r²SCAN+rVV10 run on GaN(10-10), with one F on each top Ga and one H on each top N, band of the Ga-F stretch of F bonded to Ga (6 modes per cell), 1.0 nm² per periodic cell finished: harmonic wavenumber (intensity-weighted mean) = 663 cm-1, harmonic wavenumber with D in place of H = 661 cm-1
DFT (PBEsol) run on Si(100)-(2×1), with one H on each dimer atom, band of the C-C stretch of CH bonded to two C and Ru (mixed with the skeletal bend at Ru bonded to five C and three Si; the lower in wavenumber of 2 such; one mode per cell) at the reacting site after the step Si-H* + RuCp2 → Si-Ru(C5H5)* + CpH, 1.2 nm² cell (remark: the product may have lower forms) finished: harmonic wavenumber = 1105 cm-1
DFT (r2SCAN) run on zinc-blende GaAs (F-43m), N on As's site next to a vacancy of As, charge -1, C1 symmetry, local vibrational mode: the 3rd highest of 3 finished: harmonic wavenumber = 407 cm-1, harmonic wavenumber (64-site cell, one k-point) = 418 cm-1, harmonic wavenumber (¹⁵N in place of ¹⁴N at the defect's N) = 395 cm-1
DFT (r2SCAN) run on IGZO (P2/m), In monovacancy complexed with substitutional N on the O site, Ga and Zn ordered in rows, charge +2, C1 symmetry, local vibrational mode: the 3rd highest of 3 (remark: its lab check passed, but had no case like this) finished: harmonic wavenumber = 860 cm-1, harmonic wavenumber (¹⁵N in place of ¹⁴N at the defect's N) = 855 cm-1
RPBE at r²SCAN's lattice run on β-silicon nitride, substitutional P on the Si site complexed with substitutional C on the Si site, charge -3, C1 symmetry, local vibrational mode: the highest of 5 found about its light atoms, mainly a stretch of N-P (remark: the defect has a further local mode, which wasn't calculated; further local modes may be missing) finished: harmonic wavenumber = 1373 cm-1
r²SCAN+rVV10 run on Q³ α-cristobalite SiO2(101) surface (4.9 SiOH nm⁻²), band of the symmetric C-H stretch of CH3 bonded to Ga (2 modes per cell) at the reacting site after the step O-H* + GaMe3 → O-GaMe2* + CH4, 1.6 nm² per periodic cell (remark: such values missed their lab check in r2SCAN+rVV10; the product may have lower forms) finished: harmonic wavenumber (intensity-weighted mean) = 3025 cm-1, anharmonic wavenumber (Morse estimate) = 2898 cm-1, harmonic wavenumber with D in place of H = 2171 cm-1
PBEsol at r²SCAN's lattice run on β-gallia, H interstitial complexed with substitutional C on the O site, charge -1, at a 3-fold site of O, Cs symmetry, local vibrational mode: the highest of 4, mainly a stretch of C-H finished: harmonic wavenumber = 3069 cm-1
RPBE at r²SCAN's lattice run on m-hafnium dioxide, substitutional Si on the Hf site complexed with substitutional Sc on the Hf site, charge -1, C1 symmetry, local vibrational mode: the 2nd highest of 2, mainly a stretch of O-Si (remark: its lab check passed, but had no case like this; may lie within the host's longitudinal optical band) finished: harmonic wavenumber = 829 cm-1